{"formula": "In2GaPAs2", "sg": "Pm", "xc": "HSE06", "remark": "doubtful: it includes the strain energy of another functional's geometry", "ΔE_mix vs. Pm In₃PAs₂ and Pm Ga₃PAs₂ [meV/atom]": 19.39}
{"formula": "In₃Ga₃P₂As₄", "sg": "Pm, #6", "xc": "B3LYP", "remark": "doubtful: it includes the strain energy of another functional's geometry", "ΔE_mix vs. Pm In₃PAs₂ and Pm Ga₃PAs₂ [meV/atom]": 23.77}